Computed values

Si-terminated CoSi2(111)/Ru(0001) coincidence interface with Mg on the Co site, Γ = 1/0.86 atoms/nm², 7:13 interface supercell, twisted by 5.2°, Ru lattice strained 2% and 2% by RPBE (remark: the same calculation in r2SCAN missed its lab check; an idealized interface, with no sites tried inside the Ru; the conductor would break within itself first) → Rice-Wang change in work of separation per solute atom, solute on the Ru fracture surface (negative if embrittling) -0.01 eV
Zr in place of Hf at the (101) twin boundary in m-HfO2, charge 0e, solute coverage 1/0.82 nm⁻² by DFT (r2SCAN) (remark: not checked against measurements) → solute-induced change in the work of separation per solute atom in the Rice-Wang model, lowest-energy site on either fracture surface (negative = embrittling) -0.05 eV, work of separation with solute minus that without, per area (solute at the most stable site of either fracture surface) -0.01 J/m², surface segregation energy from a substitutional site in bulk HfO2, solute at its most stable site on either fracture surface (negative if bound) -0.10 eV
Ni solute at the (20-21)[1-210] symmetrical tilt grain boundary in hcp Ru, areal solute density 1/0.72 nm⁻² by RPBE (remark: only its sign in r2SCAN was checked against measurements) → solute-induced change in the work of separation per solute atom in the Rice-Wang model, lowest-energy site on either fracture surface (negative = embrittling) -0.36 eV
Cu substituting for Co at the coincidence interface of Si-terminated CoSi2(111) with N-terminated wurtzite AlN(000-1), one solute atom per 1.10 nm², matched at 9:13 surface cells, rotated by 13.9°, AlN strained by 0.7% and 0.7% by RPBE (remark: the same calculation in r2SCAN missed its lab check; an idealized interface, with no sites tried inside the AlN; the conductor would break within itself first; includes a transfer of charge that parted faces wouldn't have) → Δ(2γ_int) per solute atom in the Rice-Wang model, solute on the AlN fracture surface (negative = embrittling) 0.83 eV
Ru-for-Si substitution at the Σ5 (310)[001] STGB of fluorite NiSi2, areal solute density 1/0.92 nm⁻² by DFT (PBEsol) (remark: not checked against measurements; may depend strongly on the coverage; the fracture surfaces are metastable; the cut leaves faces that lie above the crystal's plain ones) → change in Griffith work of interfacial separation per solute atom (Rice-Wang, negative if embrittling), solute kept at the site where cleavage finds it 1.20 eV
molybdenum substituted for silicon at the (112)[1-10] symmetrical tilt grain boundary in C11b-structured WSi2, areal solute density 1/0.82 nm⁻² by RPBE (remark: not checked against measurements) → solute-induced change in the work of separation per solute atom in the Rice-Wang model, lowest-energy site on either fracture surface (negative = embrittling) 0.12 eV
substitutional P on a Si site at the C54 TiSi2(001)/Ta-terminated WC-type TaN(0001) coincidence interface, 1.38 nm² per solute atom, 7:19 coincidence of surface unit cells, 4.2° in-plane rotation, strain in TaN of -1.2% and -1.8%, a-axis shortest and c-axis longest by RPBE (remark: the same calculation in r2SCAN missed its lab check; an idealized interface, with no sites tried inside the TaN; the conductor would break within itself first) → Δ(2γ_int) per solute atom in the Rice-Wang model, solute on the TaN fracture surface (negative = embrittling) -0.90 eV
Ru impurity at the Mo(110)/bcc-Ta(110) coincidence-site-lattice interface, Γ = 1/0.63 atoms/nm², 9:8 interface supercell, twisted by 19.5°, Ta lattice strained 1.1% and 1.1% by RPBE (remark: the same calculation in r2SCAN missed its lab check; an idealized interface, with no sites tried inside the Ta; an atom of the conductor has entered the other material) → Rice-Wang change in work of separation per solute atom, solute on the Ta fracture surface (negative if embrittling) -0.69 eV